Computed values

NaSr2MnH6 (Fm-3m)
functional: the Bethe-Salpeter equation (on r²SCAN's bands)
E$_{b}$^BSE (lowest singlet exciton): 0.965 eV
singlet–triplet exchange splitting of the lowest exciton: 380.1 meV